| Compound | Space group | Theory | Remark | Bulk modulus [GPa] |
|---|---|---|---|---|
| SrCa3Ga2 | P4mm | DFT (PBEsol) | - | 27 |
| Na2ZnSnSe3S | #8 | DFT (PBEsol) | - | 34 |
| Ag2PbZrS2Se2 | #5 | PET-MAD-S 1.6 (machine-learned potential) | - | 26 |
| W4VN5 | P-6m2 | DFT (PBEsol) | - | 394 |
| Ti4CuZn | #123 | DFT (PBEsol) | - | 129 |
| Sc3CoAl3Ge2 | #189 | DFT (PBEsol) | - | 110 |
| Ta3Cu | #65 | r2SCAN meta-GGA | - | 192 |
| Mg3Zn3S2Te4 | P1 | DFT (PBEsol) | - | 48 |
| RbVOBr3Cl | #1 | HSE06 hybrid DFT | - | 5 |
| Na2H2SSe | #6 | SevenNet-l3i5 (machine-learned potential) | doubtful: it relaxed to a cell whose proportions differ from the given one's by over 8% | 15 |
| Zn5SSe4 | #82 | DFT (PBEsol) | - | 68 |
| BaPt2Zn2 | #139 | PET-OMAD-S (machine-learned potential) | - | 94 |